DFT results

Q: What does r²SCAN give for Ge4Sn4S2Te5Se in P2/m, monoclinic (+3% isotropic strain within the (001) plane)?
A: The strain energy is 11.66 meV/atom.

Q: What does EAM (force field) give for Ag2CuAl5 in Cmmm, orthorhombic (-2.25% isotropic strain within the (010) plane)?
A: The strain energy is 6.254 meV/atom and the average in-plane stress (tensile positive) is -2.822 GPa.

Task: estimate the PET-OMat-S+D3(BJ) (machine-learned potential) result for RbLiSe in P4/nmm, tetragonal ([100] axis strained uniaxially by +2.4%).
Answer: strain energy 1.678 meV/atom and uniaxial stress (tension positive) 0.882 GPa

Task: estimate the PET-MAD-S 1.6 (machine-learned potential) result for InCuAl2O4 in P-6m2, hexagonal ([11-20] axis strained uniaxially by -0.75%).
Answer: strain energy 0.524 meV/atom and uniaxial stress (tension positive) -2.134 GPa

Task: estimate the PBEsol result for CuAuSn8 in C222, orthorhombic (-0.8% isotropic strain within the (010) plane).
Answer: strain energy 0.606 meV/atom and average in-plane stress (tensile positive) -0.327 GPa

Q: What does PET-MAD-S 1.6+D3(BJ) (machine-learned potential) give for CO2 phase III (+1.5% isotropic strain within the (010) plane)?
A: The strain energy is 0.328 meV/atom and the average in-plane stress (tensile positive) is 0.225 GPa.

Q: What does MACE-MPA-0 (machine-learned potential) give for Na2IrF6 in P-31m, trigonal ((0001) biaxial strain, ε∥ = +1%, ε⊥ = 0)?
A: The strain energy is 0.765 meV/atom and the average in-plane stress (tensile positive) is 0.838 GPa.

Q: What does EAM (force field) give for CoPd4Ni2Cu in P4mm (+1% biaxial strain in the (001) plane)?
A: The strain energy is 0.849 meV/atom and the average in-plane stress (tensile positive) is 1.002 GPa.

Task: estimate the PET-MAD-S 1.6 (machine-learned potential) result for V2Pd3 in I4/mmm, tetragonal ([110] axis strained uniaxially by +1.5%).
Answer: strain energy 1.509 meV/atom and uniaxial stress (tension positive) 2.296 GPa

Task: estimate the PET-OMat-S (machine-learned potential) result for Fe3Sn in P6_3/mmc, hexagonal (+0.5% isotropic strain within the (10-10) plane).
Answer: strain energy 0.461 meV/atom and average in-plane stress (tensile positive) 1.019 GPa

Q: What does SevenNet-l3i5 (machine-learned potential) give for RuGa2 in Fddd (+1% biaxial strain in the (001) plane)?
A: The strain energy is 2.164 meV/atom and the average in-plane stress (tensile positive) is 2.348 GPa.

Task: estimate the PET-OMat-S (machine-learned potential) result for ScRh4In3 in R-3m (+4.5% shear strain between [1-100] and [0001]).
Answer: strain energy 5.401 meV/atom and σ_shear 2.384 GPa